r2SCAN gives a (310)-oriented tetragonal TiBe12 surface an E_surf of 2.59 J/m^2.
r2SCAN predicts that a (331)-oriented Ti2MoIn surface (#225) has an E_surf of 2.11 J/m^2.
r²SCAN+rVV10 gives the (001) surface of V5Se2 (I4/mmm) an E_surf of 0.25 J/m^2.
r2SCAN predicts that a (20-1)-oriented Ba2Ti6O13 surface (#12) has an E_surf of 0.87 J/m^2.
r²SCAN+rVV10 predicts that a (111)-oriented Cu2HgSnTe3S surface (#8) has an E_surf of 0.46 J/m^2.
r²SCAN+rVV10 predicts that a (10-12)-oriented Pr5AgSn3 surface (#193) has an E_surf of 1.09 J/m^2.
PBEsol predicts that a (001)-oriented CuSi surface (#71) has an E_surf of 1.02 J/m^2.
r2SCAN predicts that a (100)-oriented Hf3TiN surface (#12) has an E_surf of 2.25 J/m^2.
r²SCAN+rVV10 predicts that a (0001)-oriented BiTe surface (#164) has an E_surf of 0.15 J/m^2.
r²SCAN+U predicts that the (01-1) surface of Fe9Ga7O24 (P1) (remark: may be polar) has an E_surf of 1.16 J/m^2.
r2SCAN predicts that the (0001) surface of VMnFe4Si2 (R-3m) has an E_surf of 2.31 J/m^2.
r2SCAN gives a (100)-oriented Na2CaSnS4 surface (#82) an E_surf of 0.53 J/m^2.
r²SCAN+rVV10 predicts that a (110)-oriented RbAg3Te2 surface (#12) has an E_surf of 0.44 J/m^2.
r2SCAN gives the (110) surface of Hf2ZrO (Cc) an E_surf of 2.09 J/m^2.
r2SCAN gives a (100)-oriented CaYIr4 surface (#216) an E_surf of 1.97 J/m^2.
r²SCAN+rVV10 gives a (11-2)-oriented LaBiO4 surface (#14) (remark: perhaps lowered by a distortion) an E_surf of 0.99 J/m^2.
r2SCAN gives a (101)-oriented Cu2ZnSiTe3S surface (#1) an E_surf of 0.35 J/m^2.
r2SCAN predicts that a (10-12)-oriented CaZn2As2 surface (#164) has an E_surf of 0.67 J/m^2.
r2SCAN gives the (110) surface of YRu2RhB2 (Cmmm) an E_surf of 2.32 J/m^2.
RPBE gives a (001)-oriented Pd7Au4Cd surface (#2) an E_surf of 0.78 J/m^2.
r2SCAN predicts that a (110)-oriented wurtz-stannite Cu2MgSiS4 surface has an E_surf of 0.39 J/m^2.
r2SCAN predicts that the (10-1) surface of Ba17MnCr12S36 (P1) (remark: may be polar) has an E_surf of 0.66 J/m^2.
r2SCAN predicts that a (010)-oriented Mg2ZnO3 surface (#36) has an E_surf of 1.36 J/m^2.
r²SCAN+rVV10 gives a (010)-oriented Ag2HgGeTe2S2 surface (#5) (remark: may be polar) an E_surf of 0.41 J/m^2.